First-principles data

formula  space group  system  functional  remark  result
ordered Ga<sub>0.875</sub>Al<sub>0.125</sub>As  F-43m, #216  Fe<sub>Ga</sub> defect, an ordered alloy, on the 24g site with 4 As neighbours at a mean 2.46 Å  r2SCAN with HSE06 band edges  this method missed its lab check on levels  zero-phonon line for electron capture in charge state 0 0.75 eV; Franck-Condon shift d<sub>FC</sub> for capture of an electron by a center of charge 0 0.08 eV; photoluminescence linewidth at room temperature for recombination of a conduction-band electron with the defect in charge state 0 0.16 eV
amorphous Ga-Zn-O with Ga:Zn = 5:1  -  O atom (bonded to 3 Ga and 1 Zn at 1.88 to 2.28 Å), defect-free, quenched sample 5  r2SCAN with semicore states  such values missed their lab check; a learned potential made the glass; the sign means little, as η is near 1  ¹⁷O QCC (C_Q) 3.18 MHz
Ta<sub>2</sub>O<sub>5</sub> in non-crystalline form  -  reaction Ta-O + HCl → Ta-Cl + H-O of one molecule with one Ta-O bond, lowest found in a search over such bonds  rev-vdW-DF2 on r2SCAN+rVV10 geometries  the same calculation in r2SCAN+rVV10 missed its lab check on reaction energies; a learned potential made the glass; the search is unsure in glasses with a metal; the attacked bond doesn't fully break  energy change on reaction, starting from the free gas and the gas-free glass (negative when favoured) -0.81 eV
amorphous In-Ga-O with In:Ga = 1:1  -  In atom (with a share of the trapped electrons; neighbours O at 2.13, 2.19 and 2.28 Å; nearest metal Ga at 3.42 Å; 2.4 Å from the defect) at interstitial H (charge -1; as a hydroxyl; nearest metals In at 2.4 Å, Ga at 2.4 Å, Ga at 2.5 Å, Ga at 2.8 Å and Ga at 3.1 Å)  r2SCAN ΔSCF  not checked against measurements; a learned potential made the glass; it may ionize in a larger cell; metals trap two of the electrons, and in HSE06 such forms are almost never as stable as charge +1; without the cell's charged background, about 0.2 eV higher per unit of positive charge  XPS chemical shift ΔE<sub>b</sub> of the In 3d level relative to its mean in the defect-free film -1.00 eV
PtSi  Pnma  MnP-type structure, axes b < a < c, in shear on (010) along [001], other stresses relaxed  r2SCAN  in r2SCAN the structure is unstable, or nearly so, even before it's strained  energy increase ΔE relative to the unsheared crystal at 1.4% shear strain 0.9 meV/atom; energy increase ΔE relative to the unsheared crystal at 3.5% shear strain 5.4 meV/atom; energy increase ΔE relative to the unsheared crystal at 7% shear strain 21.1 meV/atom; energy increase ΔE relative to the unsheared crystal at 10.5% shear strain 45.7 meV/atom; energy increase ΔE relative to the unsheared crystal at 14% shear strain 76.7 meV/atom; energy increase ΔE relative to the unsheared crystal at 17.5% shear strain 110.3 meV/atom
interstitial H in amorphous Sn-Zn oxide (Sn:Zn = 1:2)  -  154-atom sample no. 6  r2SCAN  a learned potential made the glass; the activation energy is too high, to judge by measurements on In-Ga-Zn oxides  long-range diffusion barrier relative to the most stable site, q = +1 1.23 eV
α-cristobalite SiO<sub>2</sub>(101) surface with 4.9 single silanol groups per nm²  -  band of the bend of OH bonded to Hf and Si (one mode per cell) at the reacting site after the step Hf-O-H* + SiH(NMe2)3 → Hf-O-SiH(NMe2)2* + HNMe2 (earlier: HfCl4 binds at O-H and loses Cl as HCl, then H2O replaces the grafted group's Cl with OH, releasing HCl (three times)), 1.6 nm² cell  r2SCAN+rVV10  such values missed their lab check in r2SCAN+rVV10; the product may have lower forms  ν̃_harm 1015 cm-1
gaseous AsF2Cl  -  name: chlorodifluoroarsine  G0W0@ωB97X-D3(BJ)//ωB97X-D3(BJ)  -  IE of occupied level 1, numbered from the top with degenerate levels merged 11.9 eV; IE of occupied level 2, numbered from the top with degenerate levels merged 12.6 eV; IE of occupied level 3, numbered from the top with degenerate levels merged 12.8 eV; IE of occupied level 4, numbered from the top with degenerate levels merged 15.1 eV; IE of occupied level 5, numbered from the top with degenerate levels merged 15.2 eV; IE of occupied level 6, numbered from the top with degenerate levels merged 15.7 eV
amorphous 2:1:3 indium-gallium-zinc oxide  -  Zn atom (bonded to 5 O at 1.92 to 2.50 Å), defect-free, quenched sample 5  LAK on r2SCAN geometries  such values missed their lab check; a learned potential made the glass  ⁶⁷Zn quadrupolar coupling constant C_Q 12.3 MHz
amorphous In-Ga-Zn oxide (In:Ga:Zn = 1:3:6)  -  Zn atom (bonded to 4 O at 1.89 to 2.10 Å) (the higher in coupling of 2 such), defect-free, quenched sample 8  r2SCAN with semicore states  such values missed their lab check; a learned potential made the glass  ⁶⁷Zn quadrupolar coupling constant C_Q 32.7 MHz
elementary step cyclo[CH<sub>2</sub>CH<sub>2</sub>CH<sub>2</sub>CH<sub>2</sub>CHCH]* → cyclo[CH<sub>2</sub>CH<sub>2</sub>CH<sub>2</sub>CHCHCH]* + H* on the Ir(100) surface  -  -  harmonic transition-state theory on RPBE//rev-vdW-DF2  -  log10 k<sub>f</sub>(200 °C) in s⁻¹ 9.6; log10 k<sub>f</sub>(300 °C) in s⁻¹ 10.2; log10 k<sub>f</sub>(400 °C) in s⁻¹ 10.5; log10 of the reverse rate constant in s⁻¹ at 300 °C, per site at unit coverages 6.4; log₁₀ of the surface reaction probability per collision from the gas phase at 300 °C -4.4
SiH<sub>2</sub>I<sub>2</sub>-adsorbed hydroxylated bixbyite In<sub>2</sub>O<sub>3</sub> (111) surface, 3.4 bridging OH groups/nm²  -  coverage 0.56 per nm², intact  r2SCAN+rVV10  at best metastable, as a reacted form is lower in r2SCAN+rVV10  adsorbate charge state from Bader charge analysis (net charge, electron gain negative) 0.13 e; E<sub>vac</sub>(after adsorption) − E<sub>vac</sub>(before adsorption) 1.11 eV